Computed values

## NiZnInSb in P3m1, +1.5% (0001) biaxial strain
SevenNet-l3i5 (machine-learned potential) results
volume: 20.3 Å³/atom

## CdGeNP in P3m1
PET-OMat-S (machine-learned potential) results
elastic constant C44: 26.44 GPa
Poisson's ratio (Hill average): 0.292
longitudinal speed of sound in a polycrystal: 4.922 km/s
transverse speed of sound in a polycrystal: 2.666 km/s
elastic Debye temperature: 333.3 K

## CsCl-type LiAg in Pm-3m, +2% strain applied along the [110] axis
r2SCAN+D4 results
density of states within about 0.2 eV of the Fermi level: 0.278 states/eV per atom
energy relative to the unstrained cell: 0.958 meV/atom
uniaxial stress, positive in tension: 0.984 GPa

## HfTi2NbO8 in Cmmm
GGA-PBE results
net moment: 0.02 μB/atom